At the PBEsol against the same mixture relaxed again level, trigonal AlHf7N8 (space group P3m1, No. 156) (compare: mixture) shows a formation energy with respect to competing phases (PBEsol) of 100 meV/atom.

At the PBEsol against the same mixture level, monoclinic CsRbHfWB2O9 (space group P21, No. 4) (compare: mixture) shows a formation energy with respect to competing phases (PBEsol) of 36 meV/atom.

According to PBEsol against the same mixture relaxed again, L11 CoPt (space group R-3m) (compare: mixture) has a formation energy with respect to competing phases (PBEsol) of 74 meV/atom.

According to PBEsol against the same mixture, rhombohedral SrAg4Sb2 (space group R-3m, No. 166) (compare: mixture) has a formation energy with respect to competing phases (PBEsol) of 10 meV/atom.

At the PBEsol against the same mixture level, hexagonal LiGa2 (space group P63/mmc, No. 194) (compare: mixture) shows a formation energy with respect to competing phases (PBEsol) of -2 meV/atom.

According to PBEsol against the same mixture relaxed again, rhombohedral Sn2GeAs2 (space group R-3m, No. 166) (compare: mixture) has a formation energy with respect to competing phases (PBEsol) of 60 meV/atom.

According to PBEsol against the same mixture relaxed again, tetragonal CaY3O2N2 (space group P4/mmm, No. 123) (compare: mixture) has a formation energy with respect to competing phases (PBEsol) of 33 meV/atom.

According to PBEsol against the same mixture relaxed again, hexagonal C14H3F4 (space group P-6, No. 174) (compare: mixture) has a formation energy with respect to competing phases (PBEsol) of 55 meV/atom.

According to PBEsol against the same mixture relaxed again, InGa4N5 (space group I-4) (compare: mixture) has a formation energy with respect to competing phases (PBEsol) of 26 meV/atom.

At the PBEsol against the same mixture relaxed again level, cubic La4InS3 (space group Pm-3m, No. 221) (compare: mixture) shows a formation energy with respect to competing phases (PBEsol) of 126 meV/atom.